DFT results

Calculations on the Σ3 (771)/(113)[1-10] asymmetric tilt grain boundary in diamond-cubic C with GGA-PBEsol (remark: from thin grains and few k-points, so it can be tenths of an eV off; the two grains' band edges are offset, which narrows the gap; a lower structure may exist; may depend on the cell's size) yield a highest occupied state energy referenced to the bulk valence-band maximum of -0.04 eV and an E<sub>LUL</sub> − E<sub>CBM</sub>,bulk of -2.34 eV.

Calculations on the Σ37 (743)[-111] symmetric tilt grain boundary in diamond-cubic Si with GGA-PBEsol (remark: from thin grains and few k-points, so it can be tenths of an eV off; may depend on the cell's size) yield a highest occupied state energy referenced to the bulk valence-band maximum of -0.11 eV and an E<sub>LUL</sub> − E<sub>CBM</sub>,bulk of 0.13 eV.

With r²SCAN, we obtain for a (-102) twinning interface in monoclinic ZrO<sub>2</sub> (remark: from thin grains and few k-points, so it can be tenths of an eV off) a highest occupied state energy referenced to the bulk valence-band maximum of 0.31 eV and an E<sub>LUL</sub> − E<sub>CBM</sub>,bulk of -0.17 eV.

Calculations on the Σ99 (557)[1-10] symmetric tilt grain boundary in rock-salt MgO with r²SCAN (remark: from thin grains and few k-points, so it can be tenths of an eV off; the two grains' band edges are offset, which narrows the gap) yield a highest occupied state energy referenced to the bulk valence-band maximum of 0.41 eV and an E<sub>LUL</sub> − E<sub>CBM</sub>,bulk of -0.92 eV.

With GGA-PBEsol, we obtain for a twin boundary parallel to (-312) in β-phase Ga<sub>2</sub>O<sub>3</sub> (remark: from thin grains and few k-points, so it can be tenths of an eV off; the two grains' band edges are offset, which narrows the gap; a lower structure may exist) a highest occupied state energy referenced to the bulk valence-band maximum of -0.02 eV and an E<sub>LUL</sub> − E<sub>CBM</sub>,bulk of -0.08 eV.

With r²SCAN, we obtain for the Σ51 (551)[1-10] symmetric tilt grain boundary in diamond-cubic Ge (remark: from thin grains and few k-points, so it can be tenths of an eV off) a highest occupied state energy referenced to the bulk valence-band maximum of -0.05 eV and an E<sub>LUL</sub> − E<sub>CBM</sub>,bulk of -0.30 eV.

Calculations on the (411) twin boundary in rutile SnO2 with r²SCAN (remark: from thin grains and few k-points, so it can be tenths of an eV off; the two grains' band edges are offset, which narrows the gap; a lower structure may exist) yield a highest occupied state energy referenced to the bulk valence-band maximum of 0.51 eV and an E<sub>LUL</sub> − E<sub>CBM</sub>,bulk of -0.09 eV.

With GGA-PBEsol, we obtain for the (-101) twin boundary in monoclinic HfO2 (remark: from thin grains and few k-points, so it can be tenths of an eV off) a highest occupied state energy referenced to the bulk valence-band maximum of 0.05 eV and an E<sub>LUL</sub> − E<sub>CBM</sub>,bulk of 0.07 eV.